Computed values

triclinic BaLaZnNbO$_{6}$ (space group P1, No. 1) (-2% uniaxial strain along [001]) was studied in DFT-PBEsol, where its energy relative to the unstrained cell equals 2.981 meV/atom and its uniaxial stress, positive in tension equals -3.548 GPa.
monoclinic HfTa$_{4}$C$_{3}$N (space group Cm, No. 8) was studied in DFT-PBEsol, where its density of states within about 0.2 eV of the Fermi level equals 0.426 states/eV per atom.
Within DFT-HSE06, monoclinic Bi$_{3}$SbSe$_{3}$ (space group P2$_{1}$/m, No. 11) is found to have a theoretical band gap of 0.8 eV.
Within DFT-PBEsol, tetragonal ordered In$_{0.6}$Ga$_{0.4}$N (space group I$\bar{4}$m2, No. 119) (remark: doubtful: the gap is so narrow that the bands may be crossed or inverted) is found to have a theoretical band gap of 0.1 eV.
triclinic selenium monosulfide (space group P1, No. 1) (+3% biaxial strain in the (001) plane) was studied in rev-vdW-DF2 (remark: doubtful: it relaxed to a cell whose proportions differ from the given one's by over 8%), where its electron effective mass equals 0.76 m_e.
LaPt4Al2 (space group I4/mmm) was studied in DFT-r2SCAN, where its density equals 13.23 g/cm³, its mean distance to the nearest neighbour equals 2.747 Å, its lattice constant a equals 6.734 Å, its lattice constant c equals 5.387 Å and its mean distance from the Pt site to its 9 nearest neighbours equals 2.784 Å.
Within DFT-HSE06, orthorhombic LaMn$_{2}$Si$_{2}$N (space group Cmmm, No. 65) is found to have a largest spin moment on one atom of 3.074 μB.
MnPt2Ni3 (space group Pmmm) (at 4 GPa) was studied in WC, where its density of states within about 0.2 eV of the Fermi level equals 1.376 states/eV per atom, its spin polarisation near the Fermi level equals -15.09 % and its largest spin moment on one atom equals 3.275 μB.
trigonal Ga$_{2}$AlN$_{2}$P (space group P3m1, No. 156) was studied in r2SCAN+rVV10, where its theoretical band gap equals 0.0 eV.
Within TASK, monoclinic Y$_{2}$ZnSnO$_{6}$ (space group C2/m, No. 12) (at 7.5 GPa) is found to have a median energy of the optical transitions of 10.64 eV.
hexagonal SrMn$_{2}$Al$_{9}$ (space group P6/mmm, No. 191) was studied in DFT-PBEsol, where its volume equals 18 Å³/atom.
monoclinic Pd$_{8}$Sn$_{3}$ (space group C2/m, No. 12) (+1.5% uniaxial strain along [100]) was studied in PET-OMAD-S (machine-learned potential), where its energy relative to the unstrained cell equals 0.732 meV/atom and its uniaxial stress, positive in tension equals 0.979 GPa.
Within r2SCAN-L, monoclinic Ba$_{2}$SnTe$_{3}$ (space group C2/c, No. 15) (+1.5% biaxial strain in the (001) plane) is found to have a theoretical smallest direct gap of 2.019 eV.
Within PBEsol+SOC, tetragonal NdBi$_{2}$O$_{4}$Cl (space group P4/mmm, No. 123) is found to have a magnetic moment of 0.4 μB/atom.
HfAgSi2 (space group P4/nmm) was studied in OFR2, where its volume equals 16 Å³/atom.
Within PET-OMAD-S (machine-learned potential), MoSi2-type Ti$_{2}$Pd (+2.25% shear strain between [100] and [001]) is found to have an energy relative to the unstrained cell of 2.148 meV/atom and a shear stress of 1.952 GPa.